Calculated properties

With r2SCAN+SOC, we obtain for neutral v_Si in Ge5Si2 (Imma, orthorhombic) (supercell size: 28 atoms) a calculated gap between filled and empty levels of 0.000 eV.
With r2SCAN+rVV10, we obtain for neutral Si_Sn (next to 1 C) in Sn2Si4C3Ge3 (Pm, monoclinic) (24-atom supercell, referenced to the pure elements) a defect formation energy of -0.8 eV.
With r2SCANh, we obtain for neutral Y_V in scheelite-type yttrium vanadate (supercell size: 24 atoms) a calculated widest gap near the Fermi level of 1.676 eV, a calculated gap between filled and empty levels of 1.455 eV, a net spin moment of the cell of 2 μB and a largest spin moment on one atom of 0.573 μB. When undoped YVO4 (I41/amd) is measured, the band gap is 3.5 eV (host of activated phosphor).
With rev-vdW-DF2, we obtain for neutral v_Ge in Zr3CuAl3Ge2 (P-62m, hexagonal) (supercell size: 27 atoms) a density of states within about 0.4 eV of the Fermi level of 0.549 states/eV per atom.
With r²SCAN, we obtain for MgPtPd4(010) (Cmmm, orthorhombic) (17.4 Å thin film) a mean distance to the nearest neighbour of 2.738 Å, a distance between the film's outermost nuclei of 15.50 Å and a shortest distance between two atoms of 2.720 Å.
With HISS, we obtain for neutral Al_i in BaAuAl6 (P4/mmm, tetragonal) (supercell size: 32 atoms) a density of states within about 0.4 eV of the Fermi level of 0.220 states/eV per atom.
Calculations on Fe_Mn in tetragonal potassium trifluoromanganate (I4/mcm, tetragonal) (1-in-8 replacement) with PBEsol+DMFT yield a largest lasting moment of a d shell in the paramagnet of 4.910 μB and a largest instantaneous moment of a d shell of 4.918 μB.
With r²SCAN, we obtain for YPtSn(10-10) (P-62m, hexagonal) (6.4 Å thin film) (remark: doubtful) a density of states within about 0.2 eV of the Fermi level of 0.623 states/eV per atom.
With r²SCAN, we obtain for S_Se in Pd5InSe (P4/mmm, tetragonal) (1-in-4 replacement) a lattice constant a of 4.038 Å, a lattice constant c of 7.023 Å, a mean distance from the doped site to its 8 nearest neighbours of 2.495 Å and a change in volume per atom of -1.100 %.
Calculations on Ir_Co (next to 8 Co and 4 Cr) in CrCo3 (P4/mmm, tetragonal) (1-in-24 replacement) with r2SCAN+rVV10 (remark: doubtful) yield a density of states within about 0.4 eV of the Fermi level of 0.900 states/eV per atom, a spin polarisation near the Fermi level of -40.13 %, a net spin moment of the cell of 39.66 μB and a largest spin moment on one atom of 2.523 μB.
With BEEF-vdW, we obtain for ScCuIn(11-20) (P6_3/mmc, hexagonal) (4.5 Å thin film) a work function of 4.2 eV.
With PBEsol+DMFT, we obtain for neutral v_Co (next to 11 Co and 1 Ge) in Co8Ge (I4/mmm, tetragonal) (supercell size: 27 atoms) a largest lasting moment of a d shell in the paramagnet of 0.900 μB and a largest instantaneous moment of a d shell of 1.653 μB.
Calculations on Pt3Pd3Ge2Si (P-6) with HSE yield an energy of formation of -0.8 eV per atom.
With r²SCAN, we obtain for neutral v_Rh in a sheet of RhTeCl (supercell size: 36 atoms) (remark: doubtful) an electron affinity of 5.1 eV.
With HISS+SOC, we obtain for the (100) surface of HfNb2Si2 (P4/mbm) (6.8 Å film) (remark: doubtful: it includes the strain energy of another functional's geometry) a surface energy of 3.0 J/m².
With HSE, we obtain for the (110) surface of RuCoGaGe (F-43m) (10.4 Å film) (remark: doubtful: it includes the strain energy of another functional's geometry) a surface energy of 1.3 J/m².